First-principles data

| formula | case | theory | Ru-N distance in the transition state (breaking bond) [Å] | magnitude of the transition state's imaginary frequency (rigid slab) [cm-1] | net Bader charge on the adsorbate in the transition state [e] | zero-point correction to the forward barrier [eV] |
|---|---|---|---|---|---|---|
| the reaction Ru(CH3NC(CH3)NCH2)(Me-amd)* → Ru(Me-amd)* + CH3NC(CH3)NCH2* on Ru(10-15) | Me-amd: N,N'-dimethylacetamidinate | rev-vdW-DF2 | 2.71 | 72 | -0.86 | -0.05 |